DFT results

At the MACE-MPA-0 (machine-learned potential) level, Be₂Zn₃Se₅ (beryllium zinc selenide) [R3m] shows a ΔE_f of -0.71 eV/atom.
According to AM05, the (101̄1) face of PdNi₂Sn₄ intermetallic [R3̄m] (slab thickness = 10.6 Å) has a DOS near E_F (about ±0.2 eV) of 0.486 states/eV per atom.
At the r2SCAN+D3(BJ)-ATM level, a neutral Te-on-Ga antisite in In3Ga2Te5 [C2/m] (30-atom cell, from the pure elements) shows an E_f of 0.88 eV.
At the LDA level, C3NH5Br [P-1] (remark: doubtful) shows an electron effective mass of 2.42 m_0.
According to PET-MAD-S 1.6 (machine-learned potential), Sc6Te2Se [C2/m] has a shear modulus (VRH average) of 38.14 GPa, a polycrystalline Young's modulus (Hill) of 96.71 GPa, a Poisson's ratio (Voigt–Reuss–Hill average) of 0.268, a v_L (polycrystal) of 4.966 km s⁻¹, a transverse acoustic velocity v_T in polycrystalline form of 2.796 km s⁻¹ and a Θ_D (elastic) of 326.4 K.
At the r²SCAN level, the (001) surface of TaNb5Mo6 [Immm] (20.3 Å film) shows a DOS near E_F (about ±0.2 eV) of 0.722 states/eV per atom.
At the GGA-PBEsol level, Nb2WTiO8 [Cmmm] shows an average volume per atom of 11.2 Å³/atom.
According to r²SCAN, the (001) surface of AuAlS2 [C2/c] (5.8 Å film) has a calculated energy gap of 2.48 eV.
At the r²SCAN level, CaO₂ (calcium oxide) [Immm] shows a calculated E_g^dir of 3.035 eV.
According to HSE06+D3, a 2D sheet of Ti₂PdS₆ (titanium palladium sulfide) [P1̄] (3-layer) has an electron affinity χ of 5.14 eV.
According to HSE06, Na substituting for Pb (site 3 of 5) in Pb5SnS2Te4 [Pm] (1 in 10) has a calculated largest energy gap near the Fermi level of 0.779 eV and a calculated energy of the lowest unoccupied state relative to the highest occupied state of 0.000 eV.
At the r²SCAN level, the (100) face of YMn₂B₂ (yttrium manganese boride) [I4/mmm] (slab thickness = 5.1 Å) (remark: doubtful) shows a work function of 4.12 eV.